{"formula": "Al2 As3 In1", "sg": "P3m1, no. 156", "xc": "LDA", "ΔHf [eV atom⁻¹]": -0.4}
{"formula": "Al2 In3 N1 P4", "sg": "R3m, no. 160", "xc": "PBEsol", "ΔHf [eV atom⁻¹]": -0.2}
{"formula": "In1 Sb2 Zr1", "sg": "Amm2, no. 38", "xc": "MS-PBEl", "remark": "doubtful: it includes the strain energy of another functional's geometry", "ΔHf [eV atom⁻¹]": -0.4}
{"formula": "Li3NbSe2Te2", "sg": "Cmm2", "xc": "rSCAN", "remark": "doubtful: it includes the strain energy of another functional's geometry", "ΔHf [eV atom⁻¹]": -1.0}
{"formula": "ordered FrRb1.5K0.5H3", "sg": "Cm, no. 8", "xc": "PBEsol", "ΔHf [eV atom⁻¹]": -0.2}
{"formula": "Nb5 Ta2 Ti1", "sg": "I4/mmm, no. 139", "xc": "PET-OMat-S (machine-learned potential)", "ΔHf [eV atom⁻¹]": 0.0}
{"formula": "Al3 Si2 Sr3 Zn1", "sg": "P-62m, no. 189", "xc": "PBEsol+D3(BJ)", "ΔHf [eV atom⁻¹]": -0.3}
{"formula": "Pt2 Sc3 Zn1", "sg": "P4/mmm, no. 123", "xc": "r²SCAN+SOC", "ΔHf [eV atom⁻¹]": -1.0}
{"formula": "Cl1 F6 Rb1", "sg": "R-3m, no. 166", "xc": "PET-MAD-S 1.6 (machine-learned potential)", "ΔHf [eV atom⁻¹]": -1.3}
{"formula": "In3 P2 Sb1", "sg": "I-4m2, no. 119", "xc": "PBEsol+D3(BJ)", "remark": "doubtful: it includes the strain energy of another functional's geometry", "ΔHf [eV atom⁻¹]": -0.1}
{"formula": "Hf3N", "sg": "P6322", "xc": "HSE06", "ΔHf [eV atom⁻¹]": -1.0}
{"formula": "Ag1 C8 Cu1 N8 Ni2", "sg": "Amm2, no. 38", "xc": "PET-OMat-S+D3(BJ) (machine-learned potential)", "ΔHf [eV atom⁻¹]": 0.4}
{"formula": "S6 Sn2 V1", "sg": "R-3, no. 148", "xc": "LDA", "remark": "doubtful: it includes the strain energy of another functional's geometry", "ΔHf [eV atom⁻¹]": -0.6}
{"formula": "O5 S1 Se1 Tl2", "sg": "P1, no. 1", "xc": "HSE06", "ΔHf [eV atom⁻¹]": -0.9}
{"formula": "Y2Cu2Te", "sg": "P-6m2", "xc": "MACE-MPA-0 (machine-learned potential)", "ΔHf [eV atom⁻¹]": -0.7}
{"formula": "Ba2 H7 Mn1", "sg": "Cm, no. 8", "xc": "WC", "ΔHf [eV atom⁻¹]": -0.4}
{"formula": "Na2 P1 S4 Sc1", "sg": "P2/m, no. 10", "xc": "MACE-MPA-0 (machine-learned potential)", "ΔHf [eV atom⁻¹]": -1.0}
{"formula": "Al2 B1 Ga2 Sb5", "sg": "R3m, no. 160", "xc": "HSE06", "remark": "doubtful: it includes the strain energy of another functional's geometry", "ΔHf [eV atom⁻¹]": 0.0}
{"formula": "Mo4 O16 Pb1 Sn3", "sg": "R3, no. 146", "xc": "LDA", "remark": "doubtful: it includes the strain energy of another functional's geometry", "ΔHf [eV atom⁻¹]": -1.8}
{"formula": "ordered Ta0.5Nb0.5Au", "sg": "P4/mmm, no. 123", "xc": "HSE06", "remark": "doubtful: it includes the strain energy of another functional's geometry", "ΔHf [eV atom⁻¹]": -0.1}
{"formula": "As1 Li1 Sr1", "sg": "P4/nmm, no. 129", "xc": "PBEsol", "ΔHf [eV atom⁻¹]": -1.0}
{"formula": "C1 Ge1 Si1", "sg": "Cm, no. 8", "xc": "r2SCAN", "ΔHf [eV atom⁻¹]": 0.4}
{"formula": "As1 Nb1 Si3 Ta1", "sg": "Cm, no. 8", "xc": "r2SCAN", "ΔHf [eV atom⁻¹]": -0.1}
{"formula": "Mg1 Rh4 Sr1", "sg": "F-43m, no. 216", "xc": "TM", "ΔHf [eV atom⁻¹]": -0.1}